formula  space group  case  functional  remark  formation energy [eV per atom]
In$_6$Te$_2$Se$_3$S  Cm, #8  2D sheet, 1-layer  revPBE+D3(BJ)  doubtful: it includes the strain energy of another functional's geometry  -0.34
Li$_4$Fe$_4$P$_2$SbAs  I4mm, #107  -  PET-OMat-S (machine-learned potential)  -  -0.46